First-principles data

formula; symmetry; theory; volume by a learned potential, on a structure that it relaxed and DFT didn't [Å³ per atom]; formation energy by a learned potential, on a structure that it relaxed and DFT didn't [eV per atom]; energy above rivals by a learned potential, on a structure that it relaxed and DFT didn't [meV per atom]
LiY2BiO6; P21/c; a learned potential, on a structure that the potential relaxed and DFT didn't; 12.40; -2.656; 50
BaHo3O11H12F; Pm; a learned potential, on a structure that the potential relaxed and DFT didn't; 9.31; -2.078; 74